Task: estimate the optB88-vdW//rev-vdW-DF2 result for the elementary step AlHCl* → AlCl* + H* at the Al/Co-terminated (110) surface of CoAl (remark: the same calculation in rev-vdW-DF2 missed its lab check).
Answer: transition-state energy relative to the adsorbed reactant 0.02 eV

Task: estimate the RPBE result for 3-atom Pt nucleus on a Cu(111) substrate (unreacted with the surface) (remark: the same calculation in r2SCAN+rVV10 missed its lab check).
Answer: energy of the heaped or upright form less the flat-lying form 1.47 eV

Task: estimate the r2SCAN+rVV10 result for Be/Ti co-substituted wurtzite AlN with cation-site fractions of 25% Be and 25% Ti (stress-free, one quasi-random Al24Be12Ti12N48 cell) (remark: functionals disagree widely).
Answer: ε$_{⊥}$(0) relative to c at fixed strain 11.39 and ε$_{∥}$(0) for E ∥ c at fixed strain 31.01

Task: estimate the r2SCAN ΔSCF on r2SCAN+rVV10 geometries result for a surface Ru atom (bonded to H and 9 Ru, and to Si of the adsorbate; 0.1 Å above the adsorbate-free surface's top heavy atom) beside reacted SiHMe3 (split into C3H9Si (on Ru) and H (on Ru)) on bare Ru(0001) (coverage 0.99 per nm²) (remark: its lab check passed, but had no case like this; other products may be lower).
Answer: Ru 3d5/2 binding energy (referenced to the Fermi level, calibrated to one measured line) 279.60 eV, ΔE$_{B}$(Ru 3d5/2) relative to the substrate line -0.40 eV, ΔBE_initial(Ru 3d5/2) vs. substrate peak -0.40 eV and relaxation contribution to the Ru 3d5/2 chemical shift with respect to the substrate peak 0.00 eV